According to PBEsol, a v_Hf⁰ center in Ba2HfMoO6 (Fm-3m) (40-atom simulation cell) has an average DOS within approximately ±0.4 eV of the Fermi level of 0.219 states/eV per atom, a spin polarization near the Fermi level of 0.03 %, a net μ_spin per cell of 0.658 Bohr magnetons and a maximum atom-resolved spin moment of 0.211 Bohr magnetons.
According to r2SCAN, the (11-20) facet of Na2AgAuTe2 (P-6m2) (d_slab = 4.7 Å) has an ionization potential (IP) of 4.5 eV.
According to r²SCAN+SOC, the (100) surface of VRh2Pt (Ama2) (6.5 Å film) has a work function of 5.2 eV.
According to MACE-MPA-0 (machine-learned potential), a v_Te⁰ center (site 5 of 5) in Zr3SeTe5 (P3m1) (36-atom supercell, referenced to the pure elements) (remark: doubtful: it includes the strain energy of another functional's geometry) has a defect formation energy of 2.1 eV.
According to r²SCAN+rVV10, Co4Ni8Cu (C2/m) has an average DOS within approximately ±0.4 eV of the Fermi level of 0.984 states/eV per atom, a spin polarization near the Fermi level of -71.51 % and a maximum atom-resolved spin moment of 2.084 Bohr magnetons.
At the MACE-MPA-0 (machine-learned potential) level, the (110) facet of FeSi2 (iron disilicide) (P4/mmm) (d_slab = 11.4 Å) shows a surface energy γ of 1.6 J m-2.
According to PBEsol, the (001) surface of Au6In3Sb2 (P21/c) (9.8 Å film) (remark: doubtful: the cells may differ in a second way, such as a distortion that only some of them made, so their differences needn't come from the stated change) has an average DOS within approximately ±0.2 eV of the Fermi level of 0.379 states/eV per atom.
According to PET-MAD-S 1.6 (machine-learned potential), a Li_Zn center in NbPt9Zn2 (P4/mmm) (substitution level 1/4) has a ΔE_sub of -0.3 eV.
According to TM, a W_Cr center in CrPtPdNi (F222) (substitution level 1/8) has an average DOS within approximately ±0.4 eV of the Fermi level of 0.963 states/eV per atom, a spin polarization near the Fermi level of 10.36 %, a net μ_spin per cell of 1.498 Bohr magnetons and a maximum atom-resolved spin moment of 2.673 Bohr magnetons.
According to HLE17, a Ge_C center (next to 3 Nb and 3 Ta) in VNb2TaC4 (R-3m) (substitution level 1/16) has an average DOS within approximately ±0.4 eV of the Fermi level of 0.482 states/eV per atom.
According to PBEsol, a Mn_Fe⁰ center in Mn2FeAl (F-43m) (32-atom simulation cell) (remark: doubtful) has an average DOS within approximately ±0.4 eV of the Fermi level of 1.013 states/eV per atom and a spin polarization near the Fermi level of 72.29 %.
According to r2SCAN, CaLa2YIn8 (R3m) has a ΔE_f of -0.5 eV/atom.
According to MGGAC, the (100) facet of CaRu2As2 (I4/mmm) (d_slab = 6.2 Å) has an average DOS within approximately ±0.2 eV of the Fermi level of 0.548 states/eV per atom.
At the BEEF-vdW level, the (11-20) surface of PtSbSe (P3m1) (7.8 Å film) shows an average DOS within approximately ±0.2 eV of the Fermi level of 0.306 states/eV per atom.
At the MS0 level, a Nb_Ta center (site 2 of 2) in SrTa4O11 (P6_322) (substitution level 1/8) (remark: doubtful: it includes the strain energy of another functional's geometry) shows a ΔE_sub of 0.4 eV.
At the r2SCAN level, the (110) facet of CaPtP (Pmc2_1) (d_slab = 3.8 Å) shows a mean nearest-neighbor separation of 2.425 angstrom, a separation of the film's two opposite outermost atomic planes of 3.248 angstrom and a shortest nearest-neighbor distance of 2.270 angstrom.
According to r2SCAN, the (10-11) facet of LaAl2C2 (P-3m1) (d_slab = 8.2 Å) has a surface energy γ of 1.4 J m-2.
According to HSE06, the (001) surface of TiTaO4 (P2/c) (5.0 Å film) has a theoretical E_g of 0.7 eV.
At the r2SCAN level, a neutral Y vacancy in YPo (Fm-3m) (32-atom cell) shows an avg. 1NN radial relaxation around the defect (+ outward, − inward) of -0.098 angstrom and a largest host-atom relaxation distance of 0.098 angstrom.
According to r²SCAN+SOC, a v_Y⁰ center in Ca3Y (P4/nmm) (32-atom simulation cell) has an average DOS within approximately ±0.4 eV of the Fermi level of 1.199 states/eV per atom.
According to PBEsol, a v_Ni⁰ center (site 2 of 3) in FeNi7 (P4/mmm) (32-atom simulation cell) has an average DOS within approximately ±0.4 eV of the Fermi level of 1.240 states/eV per atom, a spin polarization near the Fermi level of -56.87 %, a net μ_spin per cell of 27.69 Bohr magnetons and a maximum atom-resolved spin moment of 2.852 Bohr magnetons.
At the PBEsol level, a neutral Se interstitial in BaAl4Se7 (Pc) (24-atom cell) shows a theoretical maximum bandgap in the neighbourhood of the Fermi energy of 1.568 eV and a theoretical gap between the highest occupied and lowest unoccupied levels of 1.568 eV.
According to HSE06, the (10-10) facet of Y3NiGa3Sn2 (P-62m) (d_slab = 18.7 Å) has a work function of 3.4 eV.
According to r²SCAN+D3(BJ), a S_Se⁰ center (site 1 of 5) in Ta2W3S5Se5 (Cm) (30-atom simulation cell) has an avg. 1NN radial relaxation around the defect (+ outward, − inward) of -0.010 angstrom and a largest host-atom relaxation distance of 0.048 angstrom.
According to HSE06, MgZrNi2Bi2 (I-42d) has a mean atomic volume of 20 A^3/atom.
According to PBEsol, the (010) facet of TiSi (titanium monosilicide) (Cmcm) (d_slab = 9.3 Å) has a surface energy γ of 2.2 J m-2.
According to TASK, SnGeSi5C (I-4) has a directional harmonic mean hole mass ⟨1/m_h*⟩⁻¹ of 0.331 m₀.
According to DD-r²SCANH, a K_Cs center in CsHIF7 (P-1) (substitution level 1/4) has a theoretical maximum bandgap in the neighbourhood of the Fermi energy of 9.786 eV and a theoretical gap between the highest occupied and lowest unoccupied levels of 9.786 eV.
At the rev-vdW-DF2 level, a Mg_Sc center (3-fold site) in Sc3P (Pnma) (substitution level 1/24) shows an average DOS within approximately ±0.4 eV of the Fermi level of 1.073 states/eV per atom.
According to PBEsol, Sc5In2Al (Fmmm) (remark: doubtful: it relaxed to a cell whose proportions differ from the given one's by over 8%) has an average DOS within approximately ±0.4 eV of the Fermi level of 1.186 states/eV per atom.
At the r2SCAN level, ordered W0.75Mo0.25Ru3 (Pmm2) shows a unit-cell parameter a of 4.338 angstrom, a unit cell dimension b of 5.468 angstrom and a unit-cell parameter c of 9.463 angstrom.
According to r²SCAN+rVV10, the (110) surface of TaRuCoZn (F-43m) (16.9 Å film) has an average DOS within approximately ±0.2 eV of the Fermi level of 0.415 states/eV per atom.